DFT results

Calculations on CuPSe (space group Pmn2<sub>1</sub>) with HISS yield a density of states within about 0.2 eV of the Fermi energy of 0.266 states/eV per atom.

With HSE12s, we obtain for V4Al3 (space group I4/mmm) a density of states within about 0.2 eV of the Fermi energy of 0.329 states/eV per atom.

With BLYP, we obtain for La2Ag (space group I4/mmm) (remark: doubtful) a density of states within about 0.2 eV of the Fermi energy of 1.582 states/eV per atom.

With DFT-r2SCAN, we obtain for Ni<sub>3</sub>C (nickel carbide) (space group R-3c) (+1% biaxial strain in the (10-10) plane) a density of states within about 0.2 eV of the Fermi energy of 0.629 states/eV per atom, an energy difference ΔE with respect to the unstrained lattice of 1.520 meV per atom and a mean biaxial stress (tension positive) of 2.539 GPa.